[r²SCAN] amorphous multicomponent oxide with In, Ga and Zn cations in a mole ratio of 3:2:1, In atom (bonded to 6 O; 2.97 Å from the defect) at interstitial H (charge -1; as H on metal; nearest metals In at 1.8 Å, In at 1.9 Å, In at 2.7 Å, In at 3.0 Å and Zn at 3.2 Å) (remark: not checked against measurements; a learned potential made the glass; usually not the lowest form at this charge; without the cell's charged background, about 0.2 eV higher per unit of positive charge; with the core hole its sign may differ): initial-state In 1s core-level binding energy shift relative to the In average in the defect-free film = -0.30 eV, initial-state In 1s core-level binding energy shift relative to the same atom in the defect-free structure = -0.09 eV
[PBEsol ΔSCF on r²SCAN+rVV10 geometries] a-Ta₂O₅ with OH coverage of 4.7 nm⁻², N atom (in C6H19N3OTa; bonded to 2 C and Ta; one of 3 alike) of the adsorbed product of the step O-Ta(NMe2)4* + H2O → O-Ta(NMe2)3(OH)* + HNMe2 (earlier: Ta(NMe2)5 binds at O-H and loses NMe2 as HNMe2), coverage 0.79 × 10¹⁴ cm⁻² (remark: its lab check passed, but had no case like this; one small patch, and a learned potential made the glass; the surface is metastable, as it has a lower form; the product may have lower forms): BE(N 1s) relative to E_vac of the surface prior to adsorption (single-line experimental calibration) = 403.01 eV
[r²SCAN+rVV10//rev-vdW-DF2] the reaction cyclo[CH(SiH3)CHCHCHCH]* → cyclo[CH(SiH2)CHCHCHCH]* + H* on Mo/Si-terminated tetragonal MoSi2(110) (remark: the same calculation in rev-vdW-DF2 missed its lab check; an earlier saddle may be higher): barrier height from the adsorbed reactant to the transition state = 0.31 eV, transition-state level on the energy profile, with the gas-phase reactant as zero = -2.30 eV
[PW6B95-D3(BJ)//ωB97X-D3(BJ)] the gas-phase oxidative addition PtCl2(CO)2 + PH3 → PtH(PH2)Cl2(CO)2 (remark: the same calculation in ωB97M-V missed its lab check on transition metals' reaction enthalpies): ΔH_rxn at 298 K = 82.4 kJ/mol
[ωB97M-V//r²SCAN+rVV10] otherwise clean (110)-oriented GaAs surface, reaction SH* → S* + H* (decomposition of an adsorbed fragment; the group's H moves to a surface As atom that is bonded to its site) at two bonded surface atoms (Ga-SH and As-H), surface cell area 1.35 nm² (remark: r2SCAN+rVV10 missed its lab check on barriers): barrier height = 2.26 eV
[ωB97M-V/C-PCM//B3LYP-D4] Si-O bond-breaking step in wet etching of SiO₂ (modeled by the Si(OH)₂F-OSi(OH)₃ cluster) by liquid water, associative reaction in pure water with 2 more waters included explicitly (remark: this method missed its lab check; the change with temperature is unreliable): log10 of the per-bond transition state theory rate in s⁻¹ at 80 °C in pure H2O = 2.0, log10 of the per-bond transition state theory rate in s⁻¹ at 160 °C in pure H2O = 2.0
[r²SCAN ΔSCF on r²SCAN+rVV10 geometries] hydroxylated monoclinic ZrO₂(1̄11) surface (4.5 bridging OH/nm²), surface O atom (bonded to H and Zr, and to C of the adsorbate; 0.4 Å above the adsorbate-free surface's top heavy atom) beside intact adsorbed benzaldehyde, coverage 0.75 × 10¹⁴ cm⁻² (remark: its lab check passed, but had no case like this; a bond of the surface opens): BE(O 1s) relative to E_vac of the surface prior to adsorption (single-line experimental calibration) = 537.71 eV, ΔEB(O 1s) relative to the substrate line = 3.05 eV, O 1s initial-state shift vs. the substrate line = 1.90 eV, final-state contribution to the O 1s core-level shift relative to the substrate peak = 1.15 eV
[HSE06-D3(BJ)//r²SCAN+rVV10] H-covered InN(0001) surface, reaction SiH2(g) + H* → SiH3* (insertion in a surface bond) at a surface In atom, fractional H surface coverage 0.75, slab supercell with 1.30 nm² surface area per side (remark: not checked against measurements; a structure isn't fully relaxed; the path's product lies well above the lowest): reaction energy relative to the separated reactants = -2.19 eV
[HSE06 (relaxed in HSE06)] single F-for-O substitution in an amorphous InGaZnO₄ model obtained by cooling at 3 K ps⁻¹, first coordination shell of the O site before defect formation: Zn 1.96 Å, Ga 2.02 Å, In 2.19 Å, In 2.26 Å (remark: a learned potential made the glass; not checked against measurements; one site in one model): Fermi level, counted upwards from the conduction band minimum, at which the ion takes two electrons and parts into a neutral O vacancy and a distant ion (charge +1) = 0.63 eV
[PBEsol] Ni2Si (Pnma), interstitial O (remark: not checked against measurements): formation energy relative to the most stable O site in the extreme Ni-rich limit, where a native defect has zero formation energy = 0.15 eV
[HSE06] wurtzite GaN (P6₃mc), Fe at the Ga position next to a native N interstitial, spin state with total moment 4 μB for defect charge 0 and 3 μB for defect charge -1 (remark: such barriers missed their lab check, and real ones can be far lower): classical barrier for electron capture at charge state 0 (configuration-coordinate diagram) = 0.01 eV, nonradiative electron capture barrier in the Marcus approximation, charge state 0 before capture = 0.01 eV, Marcus hole-capture barrier, q = -1 = 2.27 eV
[HSE06 on r²SCAN geometries] amorphous In-Ga-Zn oxide (In:Ga:Zn = 1:2:1), H atom (neighbours Zn at 1.69 Å (which has 4 O), Ga at 1.88 Å (4 O); nearest O at 2.47 and 2.49 Å) at interstitial H (charge -1; as H on metal; nearest metals Zn at 1.7 Å, Ga at 1.9 Å, Zn at 2.4 Å, Ga at 2.5 Å and In at 3.4 Å) (remark: such values missed their lab check, which had only other elements; a learned potential made the glass; usually not the lowest form at this charge): electric quadrupole coupling constant C_Q of the ²H nucleus = -0.040 MHz, EFG asymmetry parameter η = 0.89
[RPBE on rescaled r²SCAN geometries] added hydrogen atom in amorphous W₃₆Si₁₄N₅₀, mean of the supercells, without zero-point correction (remark: not checked against measurements; a site's energy may be too low, if the glass itself settled; a learned potential made the glass): solution energy Es per dissolved atom at the energetically preferred site, from H₂ gas = -0.35 eV
[r²SCAN] F-doped Σ13 (431)[1̄11] symmetric tilt grain boundary in fcc Cu, Cu substitutional site, 2.2 Å off the boundary plane, 1 solute/0.98 nm² (remark: this method missed its lab check): segregation energy relative to a substitutional site in bulk Cu (negative = favorable segregation) = -0.91 eV
[RPBE on r²SCAN geometries] W₂C (P3̄1m), Ir at the W position (remark: not checked against measurements): solution energy of Ir relative to bulk Ir and bulk W = 1.12 eV
[RPBE//r²SCAN+rVV10] Ge(100)-(2×1)-Cl with Cl–Ge–Ge–Cl dimers, after uptake of 0.8 O per nm², reaction 1/2 O2(g) → O(surface), surface unit cell of 1.28 nm² (remark: r2SCAN+rVV10 missed its lab check on metals; a rebuilt layer, which a real surface needn't reach): mean energy of reaction for building up this coverage from zero = -1.85 eV
[HSE06] low quartz (SiO₂), Zr at the Si position next to Na in an interstitial position, charge 0, spin 1/2, about C1 symmetry, nucleus: Na with 6 O at 2.14 to 2.47 Å, part of the defect, 3.16 Å from the atom with the most spin (remark: this charge is never the stable one): Voronoi spin population of the atom = 0.004 electrons, s-projected spin magnetization within the atom's PAW sphere = 0.001 electrons
[ωB97M-V//ωB97X-D3(BJ)] homogeneous gas-phase protolytic reaction between VCl₄ and H₂O₂ producing V(OOH)Cl₃ and HCl: quantum tunnelling correction factor at 100 °C from the Eckart model for the highest transition state = 1.6, quantum tunnelling correction factor at 200 °C from the Eckart model for the highest transition state = 1.3, quantum tunnelling correction factor at 300 °C from the Eckart model for the highest transition state = 1.2, quantum tunnelling correction factor at 400 °C from the Eckart model for the highest transition state = 1.2
[HISS] Si dangling bond with three N back-bonds plus an added F atom near the interface between Si₃N₄ and the polar faces of GaN, 1.0 Å inside the a-Si₃N₄ layer, measured from interface 2 with the N-face (0001̄) of GaN (remark: one site in one model; a metastable level in HSE06; the glass itself may hold the carrier; a lower structure may be missing; the carrier is trapped on other atoms nearby; the same calculation in HSE06 missed its lab check): +1/0 trap level above the GaN valence band edge = 0.90 eV
[r²SCAN] SiC (P6₃mc), interstitial O at the core of the basal 90° Shockley partial dislocation with Si core atoms, 4H polytype, Burgers vector 1/3⟨1-100⟩, line along ⟨11-20⟩, glide plane (0001), core structure: glide set, with the single-period reconstruction, one defect per 12.3 Å of line (remark: not checked against measurements): charge transition level ε(0/-2) in the bulk, relative to the VBM = 2.03 eV
[ωB97M-V/SMD//B3LYP-D4] the third transition state in the aqueous cleavage of the Si-N bond of Si(OH)3-NHSi(NH2)3 (a cluster model of silicon nitride) by water, 3 further explicit waters, in pure water, associative path; at this point: Si-N breaks: Wiberg bond index (WBI) for the Si-N bond to the departing group = 0.22, partial charge on the central Si from IAO population analysis = 1.88 e, IAO charge q(N) of the leaving atom = -0.98 e
[LAK on r²SCAN geometries] amorphous multicomponent oxide with In, Ga and Zn cations in a mole ratio of 2:3:1, O atom (bonded to 3 In and 1 Ga at 1.90 to 2.38 Å), quenched structure 5, no defects (remark: such values missed their lab check; a learned potential made the glass): electric quadrupole coupling constant C_Q of the O-17 nucleus = -2.55 MHz
[PBEsol] bare Mo(110), band of the symmetric Mo-Si stretch of SiH bonded to three Mo (one mode per cell) at the reacting site before the step Cl* + SiH3* → SiH3Cl (earlier: SiH3Cl dissociates at its bond to Cl), 1.1 nm² cell (remark: such values missed their lab check in r2SCAN+rVV10): ω_harm = 368 cm^-1
[PBEsol ΔSCF on r²SCAN+rVV10 geometries] adsorbate-free Ni(111), surface Ni atom (bonded to 9 Ni, and to Mo of the adsorbate; level with the adsorbate-free surface's top heavy atom) beside the adsorbed product of the step MoO2Cl2 → MoO2Cl* + Cl*, coverage 1.20 × 10¹⁴ cm⁻² (remark: its lab check passed, but had no case like this; its calibration, in a metal, may not carry over; the product may have lower forms; about the mean of a spin-split line): Ni 2p3/2 binding energy (referenced to the Fermi level, calibrated to one measured line) = 852.52 eV